Q: What does rev-vdW-DF2 give for an adatom of hydrogen on the (110)-oriented molybdenum surface (H coverage 10.7 atoms/nm² (6 per cell), most weakly bound adatom at its most stable site, the rest staying adsorbed)?
A: The maximum host-atom displacement induced by all H atoms in the cell is 0.08 angstrom and the total strain energy of the substrate in the simulation cell, arising from all its H atoms is 0.12 eV.

Task: estimate the rev-vdW-DF2 result for the saddle point for O migration into the Rh(110) surface (1.6 O atoms per nm², between the lowest-energy surface and subsurface (depth ≤ 2.15 Å) sites).
Answer: Δr_max (host atoms) 1.12 angstrom and host deformation energy 2.05 eV